formula & symmetry & system & theory & remark & result \\
\hline
orthorhombic tungsten semicarbide & - & molybdenum-on-tungsten substitution, sublattice concentration 1/16 & TM & doubtful: it includes the strain energy of another functional's geometry & substitutional energy -0.23 eV \\
SnSi5 & Cmc21 & - & DFT-PBEsol & - & N(E) within ~0.4 eV of E$_{F}$ 0.078 states/eV per atom \\
Cs$_{2}$La$_{2}$SSe$_{3}$ & P3m1 & arsenic-on-selenium substitution (site 2 of 3), 16.7% As doping & LDA+SOC & doubtful: the moment doesn't fit the electron count, so bands are partly filled on this k-mesh & net spin magnetization integrated over the cell 0.558 Bohr magnetons; maximum local spin moment 0.192 Bohr magnetons; max. abs. orbital moment on a single atom 0.020 Bohr magnetons \\
SrRhGa$_{3}$ intermetallic & I4mm & - & WC & doubtful: it includes the strain energy of another functional's geometry & formation energy per atom -0.57 eV/atom \\
Ag$_{2}$GeSTe$_{2}$ (0 1 0) & Cmc2$_{1}$ & 3.6 Å thin film & TM & - & calculated E$_{g}$ 1.54 eV \\
Ca$_{2}$RhAgN (calcium rhodium silver nitride) & P4/mmm & neutral silver-on-rhodium antisite, vs. pure elements, 30 atoms/cell & DFT (r2SCAN) & - & E$_{form}$ 1.92 eV \\
LiSnAs (lithium tin arsenide) & R$\bar{3}$m & - & DFT-PBEsol & - & bulk modulus K 44 GPa \\
CrRh$_{3}$ intermetallic & P$\bar{6}$m2 & (11$\bar{2}$0) surface plane, 5.3 Å thin film & hybrid DFT (HSE06) & - & calculated E$_{g}$ 0.00 eV \\